Computed values

compound  symmetry  system  theory  remark  result
RbPbI2Br  Pmmm  -  DFT-LDA  -  volume 41 Å³ per atom
Zr4GeP7  Pm  -  r²SCAN  -  formation energy -1.0 eV per atom
Li2MnN2  P-3m1  under uniaxial strain of +1.5% in the [1-100] direction  r²SCAN  -  largest spin moment on one atom 2.695 μB; energy relative to the unstrained cell 1.851 meV/atom; uniaxial stress, positive in tension 4.740 GPa
ordered ScAl0.5Ga0.5As2  P4/mmm  -  PET-MAD-S 1.6 (machine-learned potential)  -  bulk modulus 82 GPa
ordered Hf0.5Zr0.5O2  I41/a  +4.5% biaxial strain in (001), no Poisson relaxation  GGA-PBE  -  energy relative to the unstrained cell 73.21 meV/atom; mean in-plane stress, positive in tension 20.33 GPa
MoSTe  -  two-dimensional crystal  AM05  doubtful  electron affinity 3.3 eV
Li2Co3NbO8  P63mc  under uniaxial strain of +2.4% in the [11-20] direction  PET-OMat-S (machine-learned potential)  -  energy relative to the unstrained cell 3.496 meV/atom; uniaxial stress, positive in tension 4.824 GPa
ordered Cd0.75Zn0.25Se  Pm  -  r²SCAN  -  volume 27 Å³ per atom
AlIn5As6  Cm  -  HSEsol  -  computed band gap 0.7 eV
MgCdSSe  R3m  -  GGA-PBEsol  -  formation energy -0.9 eV per atom
Sn2Ge3Si3  Cm  -1.2% uniaxial strain along [100]  GGA-PBEsol  -  computed band gap 0.0 eV
ordered SnS0.125Te0.875  Pmmm  -2% (100) biaxial strain  GGA-PBEsol  -  lattice constant a 4.449 Å; lattice constant b 8.585 Å; lattice constant c 12.20 Å; density 6.683 g/cm³; mean distance to the nearest neighbour 3.009 Å; shortest distance from Sn to its first shell of neighbours 2.880 Å